Simulation summary

AgYPd$_{2}$ [P4/mmm] by DFT (PBEsol) => lowest zone-center optical phonon frequency (negative if imaginary) 112.4 cm-1
YScC [P2/m], +2.4% uniaxial strain along [010] by DFT (r2SCAN) => lowest zone-center optical phonon frequency (negative if imaginary) 121.3 cm-1
TiMoSi2 [Pmm2] by r²SCAN+rVV10 => lowest zone-center optical phonon frequency (negative if imaginary) 184.6 cm-1
ScRh$_{2}$NiB [P4/mmm], +1.5% biaxial strain in the (110) plane by MACE-MPA-0 (machine-learned potential) => lowest zone-center optical phonon frequency (negative if imaginary) 81.21 cm-1
Hf$_{2}$V$_{3}$Co [R$\bar{3}$m], +2% uniaxial strain along [11-20], other dimensions held by SevenNet-0 (machine-learned potential) => lowest zone-center optical phonon frequency (negative if imaginary) 43.43 cm-1
SrZn$_{2}$In [F$\bar{4}$3m] by hybrid DFT (HSE06) => lowest zone-center optical phonon frequency (negative if imaginary) 73.04 cm-1
MgCdZnWO$_{6}$ [R3] by r²SCAN+D3(BJ)-ATM => lowest zone-center optical phonon frequency (negative if imaginary) 60.67 cm-1, orientationally averaged electronic relative permittivity ε$_{r}$,∞ 4.679, orientationally averaged refractive index in the long-wavelength limit 2.163, birefringence Δn (n$_{e}$ − n$_{o}$) -0.057
ilmenite NiTiO$_{3}$, +3% uniaxial strain along [1-100] by rigid-ion Morse (force field) (remark: not the ground state) => lowest zone-center optical phonon frequency (negative if imaginary) 147.8 cm-1